First-principles data

According to rev-vdW-DF2, the band of the O-H stretch of OH bonded to Si (2 modes per cell) at the reacting site before the step O-H* + Ru(EtCp)(dmpd) → O-Ru(EtCp)* + Hdmpd (dmpd = 2,4-dimethylpentadienyl) on OH-terminated α-cristobalite SiO2(101) with 4.9 single Si-OH groups per nm² (1.6 nm² supercell) has a bond length averaged over the stretching bonds of 0.976 Å.